gaseous SbH2F, name: fluorodihydridoantimony by ωB97M-V//ωB97X-D3(BJ) -> Sb 5p character of the excess-electron orbital in the relaxed anion 78 %, F 2p character of the excess-electron orbital in the relaxed anion 10 %, H 1s character of the excess-electron orbital in the relaxed anion 7 %, excess-electron orbital RMS radius (optimised anion) 2.0 Å